silicon, Ge substitutional paired with C at an interstitial site (Ge_Si–Cᵢ), charge +1, Cs symmetry, local vibrational mode: the highest of 2
functional: HSE06 at r2SCAN's lattice
ω_harm (64-site cell, 1 k-point): 888 cm-1

α-cristobalite SiO₂(101) with OSi(CH3)3 and OH surface densities of 2.4 and 2.4 nm⁻², respectively, band of the O-H stretch of weakly hydrogen-bonded OH bonded to Si (one mode per cell), A_cell = 1.6 nm²
functional: r2SCAN+rVV10
remark: such values missed their lab check in r2SCAN+rVV10; one of several forms of this termination
harm. freq.: 3794 cm-1
harmonic frequency of the deuterated isotopologue (D replacing H): 2763 cm-1